(111)-oriented Ga2FeMn surface (P4/mmm, no. 123); DFT-r2SCAN; work function φ 4.61 eV
(511)-oriented Zn12As7Te2 surface (C2/m, no. 12); DFT-r2SCAN; work function φ 5.36 eV
(110)-oriented Heusler TiCo2Ge surface; DFT-r2SCAN; work function φ 4.38 eV
(203)-oriented Hf2MgN3 surface (Pnma, no. 62); DFT-r2SCAN; work function φ 2.06 eV
(310)-oriented nickel beryllide surface (Pm-3m, no. 221), spin-restricted; DFT-r2SCAN; work function φ 4.38 eV
(010)-oriented GaNbGe surface (Fdd2, no. 43); DFT-r2SCAN; work function φ 3.81 eV
(12-38)-oriented Ru4TaHfSc2 surface (R-3m, no. 166); DFT-r2SCAN; work function φ 3.60 eV
Zr3Sb (P42/n), (120) surface; DFT-PBEsol; work function φ 3.81 eV
YPd2Sn (Fm-3m), (111) surface; DFT-r2SCAN; work function φ 4.49 eV
Zr3Ir4 (R-3), (10-10) surface; DFT-r2SCAN; work function φ 4.02 eV
(100)-oriented Ni2CuO4 surface (Fd-3m, no. 227); DFT-r2SCAN; work function φ 5.35 eV
Lu2ReAl3 (P63/mmc), (10-10) surface; DFT-r2SCAN; work function φ 3.37 eV
LaAl3 (P63/mmc), (0001) surface; DFT-r2SCAN; work function φ 2.71 eV
(011)-oriented Al4GaTi2Si surface (Cmmm, no. 65); DFT-PBEsol; work function φ 4.24 eV
V3Ga2N (P4132), (211) surface; DFT-r2SCAN; work function φ 3.94 eV
(001)-oriented ZnBe2Ca2SrSi3 surface (Cmcm, no. 63); DFT (LDA); work function φ 1.92 eV
(30-1)-oriented iron chromium sulfide surface (C2/m, no. 12); DFT-r2SCAN; work function φ 5.18 eV
(112)-oriented AcSi2 surface (P42/mmc, no. 131); r2SCAN+rVV10; work function φ 3.46 eV
(112)-oriented AlPtY surface (Pnma, no. 62); DFT-r2SCAN; work function φ 3.81 eV
(001)-oriented cobalt diantimonide surface (P21/c, no. 14); DFT-r2SCAN; work function φ 4.55 eV
(211)-oriented Ni2BaP4 surface (I4/mmm, no. 139), spin-restricted; DFT-r2SCAN; work function φ 3.87 eV
(1-22)-oriented Cr4LiN5 surface (P-1, no. 2); DFT-r2SCAN; work function φ 4.30 eV
(331)-oriented Ru2VSc surface (Fm-3m, no. 225); DFT-r2SCAN; work function φ 3.82 eV
Lu2OsAl3 (P63/mmc), (10-10) surface; DFT-r2SCAN; work function φ 3.25 eV
(101)-oriented Zr3P surface (P42/n, no. 86); DFT-r2SCAN; work function φ 3.46 eV
(10-11)-oriented AgSb2Se6 surface (P-31m, no. 162); r2SCAN+rVV10; work function φ 5.31 eV
(0001)-oriented Th2NaS3 surface (P63/mmc, no. 194); DFT-r2SCAN; work function φ 1.30 eV
(10-2)-oriented Ti3BN surface (P21/m, no. 11); DFT-r2SCAN; work function φ 4.65 eV
(0001)-oriented Zr2Ta3C4Bi2 surface (P-3m1, no. 164); DFT-PBEsol; work function φ 4.04 eV
(110)-oriented Rh2MnHf surface (Fm-3m, no. 225); DFT-r2SCAN; work function φ 4.43 eV
(001)-oriented CdHf surface (P4/mmm, no. 123); DFT-r2SCAN; work function φ 3.83 eV
(311)-oriented cubic Laves phase Ni2La surface, spin-restricted; DFT-r2SCAN; work function φ 2.49 eV